Computed values

formula & system & method & remark & quadrupole coupling eQVzz/h of ⁵⁵Mn [MHz] \\
\hline
wurtzite GaN & vacancy–Mn complex (v_N–Mn_Ga), charge +1, spin 2, about Cs symmetry, nucleus: Mn with 3 N at 1.92 to 1.93 Å, part of the defect and with the most spin & DD-PBE0 on HSE06 geometries & not checked against measurements; the sign means little, as η is near 1 & -67.3 \\